Computed values

A (100) slab of RaCrS₂ [P4/nmm, tetragonal] (d_slab = 9.2 Å) was studied in r2SCAN, where its vacuum work function equals 3.15 eV.
Within PBEsol, the (110) surface of MnAlSi [I4mm] (8.5 Å film) is found to have a vacuum work function of 4.50 eV.
A (10-11) slab of Y₃Pd₃Ag₂ [P6₃/mcm, hexagonal] (d_slab = 8.8 Å) was studied in PBEsol, where its vacuum work function equals 3.62 eV.
Within r²SCAN+SOC, a (101) slab of Sr₂Ag [I4/mcm, tetragonal] (d_slab = 13.2 Å) is found to have a vacuum work function of 2.54 eV.
A (11-20) slab of Co₂AgCu [R3m, rhombohedral] (d_slab = 5.2 Å) was studied in r2SCAN, where its vacuum work function equals 4.28 eV.
A (110) slab of Nb₃Ag₂ [I4/mmm, tetragonal] (d_slab = 9.5 Å) was studied in vdW-DF3-opt1, where its vacuum work function equals 4.67 eV.
Within r²SCAN+rVV10, a two-dimensional crystal of Pd₅SnSe₂ is found to have a vacuum work function of 5.02 eV.
Within r2SCAN, Br substituting for Te in a sheet of ZrTe (1 in 18) (remark: doubtful) is found to have a vacuum work function of 3.65 eV.